Ru (Fm-3m), substitutional vanadium atom, 1 in every 27 substituted; DFT-PBEsol; lattice constant a 3.765 Å; mean distance from the doped site to its 12 nearest neighbours 2.654 Å; change in volume per atom -0.078 %
Hf3Co2Si3 (Cmcm); r2SCAN+rVV10; volume 14.8 Å³/atom
TaWS₄ (P-6m2); SCAN; density of states within about 0.4 eV of the Fermi level 0.323 states/eV per atom
Hf4Zr3Sn (Pmm2), neutral Zr vacancy (site 3 of 3), 32-atom cell, from the pure elements; DFT-PBE (remark: doubtful: it includes the strain energy of another functional's geometry); formation energy 1.47 eV
CsAlMo₂O₈ (P-3m1), neutral vacant Mo site (VMo), 36 atoms per supercell; DFT-PBEsol; mean outward shift of the defect site's first shell of neighbours -0.459 Å; largest shift of a host atom 0.833 Å
ordered Al₀.₇₅In₀.₂₅ (I4/mmm); DFT-PBEsol (remark: doubtful: the k-mesh, or the interpolation on it, may be too coarse); mean distance to the nearest neighbour 2.926 Å; lattice constant a 4.138 Å; lattice constant c 8.704 Å
HfZrGe2O8 (I-4), neutral H interstitial, 24-atom cell, from the pure elements; revPBE (remark: doubtful: it includes the strain energy of another functional's geometry); formation energy 2.99 eV
(110)-oriented SrB₆ surface (Pm-3m), 8.9-Å-thick slab; DFT-PBEsol; work function 4.92 eV; vs observed: SrB6 (Pm-3m): work function = 2.67 eV (thermionic emission)
ordered ZrSnS₂Te₀.₅Se₁.₅, two-dimensional crystal; DFT-PBE; density of states within about 0.4 eV of the Fermi level 0.212 states/eV per atom
(10-10)-oriented ZrAlN₂ surface (P-3m1), 5.2-Å-thick slab; BLYP (remark: doubtful: it includes the strain energy of another functional's geometry); surface energy 1.16 J/m2
Cd₂H₃F (Pn-3m); DFT-PBEsol (remark: doubtful: it includes the strain energy of another functional's geometry); energy of mixing from CdF2 and CdH2 in the Fm-3m structure 0.874 meV/atom
(10-11)-oriented InGaO₃ surface (R-3), 8.6-Å-thick slab; PBE+D3(BJ); calculated smallest direct gap 0.958 eV; vs observed: bulk InGaO3 (β-Ga2O3 type, C2/m): band gap = 3.3 eV (approximate)
(0001)-oriented hcp Ag surface (P6₃/mmc), 4.7-Å-thick slab; DFT-PBE; density of states within about 0.2 eV of the Fermi level 0.297 states/eV per atom
CsI, (001) slab, approximately 8 Å thick; DFT-PBEsol; electron affinity 1.48 eV
(11-20)-oriented ordered Ga₀.₇₅Al₀.₂₅P₀.₅As₀.₅ surface (R3m), 9.8-Å-thick slab; DFT-r2SCAN; electron affinity 4.37 eV
hcp Fe (P63/mmc), (10-11) surface, 11.2 Å film; DFT-PBEsol (remark: doubtful: it includes the strain energy of another functional's geometry); surface energy 3.67 J/m2; vs observed: Fe (phase not stated): mean surface energy = 2.1 J/m² (generally measured just below melting point)
ordered Mg₀.₇₅Zn₀.₂₅O (P-43m); DFT (LDA); bulk modulus 138 GPa
(100)-oriented HfGeO₄ surface (I-4m2), 3.9-Å-thick slab; DFT-PBE; ionization energy 7.82 eV
Cs₂PtCl₅F (I4mm); DFT-PBEsol (remark: doubtful); hole mass (harmonic mean over directions) 3.247 m_e
ordered Ga₀.₂Al₀.₈As (I-4); DFT-PBEsol; volume 23.0 Å³/atom
chalcopyrite ZnGeAs₂, Al-on-Zn substitution (AlZn), 1 in every 8 substituted; PBE+D3 (remark: doubtful: it includes the strain energy of another functional's geometry); substitution energy 0.16 eV
(100)-oriented MgSiO₃ surface (C2/m), 10.3-Å-thick slab; DFT (LDA); ionization energy 6.76 eV
GeSi₂N₄ (Pm); DFT-HSE06; calculated widest gap near the Fermi level 5.315 eV; calculated gap between filled and empty levels 5.315 eV
NiCo₂Ge₂ (P3m1); PET-OMat-S (machine-learned potential); lowest optical phonon at the zone centre (negative if imaginary) 92.95 cm⁻¹
β-GaSe (P6₃/mmc), two-dimensional crystal, 4L; DFT (LDA); electron affinity 4.50 eV; vs observed: GaSe (phase not stated): electron affinity = 3.35 eV
HfTiN (Pmn2₁), neutral vacant Hf site (VHf), 24-atom cell, chemical potentials of the pure elements; PET-OMat-S (machine-learned potential); formation energy 3.47 eV
GaAl₅As₆ (Pmm2), P-on-As substitution (PAs) (site 2 of 4), 1 in every 12 substituted; DFT-PBEsol; substitution energy -0.19 eV
(11-20)-oriented ordered Hg₀.₈Zn₀.₂Se surface (R3m), 8.5-Å-thick slab; DFT-PBE; electron affinity 4.59 eV
MnFe₃F₈ (Cmmm), neutral vacant Fe site (VFe) (site 1 of 2), 24-atom cell, chemical potentials of the pure elements; DFT-PBEsol (remark: not the ground state; doubtful); formation energy -0.87 eV
In₆TeS₅, two-dimensional crystal; DFT-HSE06 (remark: doubtful); electron affinity 4.00 eV
ordered Ga₁.₅Al₀.₅O₃ (R3), Cd-on-Al substitution (CdAl), 1 in every 4 substituted; DFT-PBEsol; net spin moment of the cell 1 μB; largest spin moment on one atom 0.093 μB
ordered Rb₀.₅K₁.₅HgO₂ (Amm2); DFT-PBE (remark: doubtful); mean electron effective mass 0.81 m_e